Pt4NbV3 in I4/mmm by SevenNet-0 (machine-learned potential) → C44 98.20 GPa, ν (Hill average) 0.417, aggregate compressional wave velocity V$_{P}$ 4.675 km s⁻¹, v$_{t}$ (polycrystal) 1.764 km s⁻¹, Debye temperature from elastic constants 241.1 K
AuIn2 in Fm-3m, +0.75% uniaxial strain along [110] by HSE → average DOS within approximately ±0.2 eV of the Fermi level 0.306 states/eV per atom, Fermi-surface average of v$_{F}$ 13.81 10⁵ m/s, total energy per atom referenced to zero strain 0.320 meV atom⁻¹, uniaxial stress (tension positive) 0.403 GPa
YNi$_{2}$Ga$_{2}$C (yttrium nickel gallium carbide) in P4/mmm, no. 123 by PBEsol+SOC → average DOS within approximately ±0.2 eV of the Fermi level 0.446 states/eV per atom
TaVIr2O8 in Immm by GGA-PBEsol → bulk modulus 270 GPa
Cd2HfO4 in C2/m, +0.75% biaxial strain in the (001) plane by GGA-PBEsol → volume per atom 14 Å3/atom
LaSc$_{2}$H$_{3}$At$_{6}$ in Cm, no. 8 by r2SCAN+D3(BJ) (remark: without LO-TO splitting) → highest-frequency Γ mode without LO–TO splitting 921 cm^-1
Mg$_{2}$CdHg$_{4}$S$_{7}$ (magnesium cadmium mercury sulfide) in R3m, no. 160, +0.5% biaxial strain parallel to (0001) by HSE → out-of-plane strain normal to (0001) -0.423 %
Ag$_{2}$GaAlO$_{4}$ (silver gallium aluminum oxide) in I$\bar{4}$, no. 82 by PET-OMat-S+D3(BJ) (machine-learned potential) (remark: without LO-TO splitting) → highest-frequency Γ mode without LO–TO splitting 757 cm^-1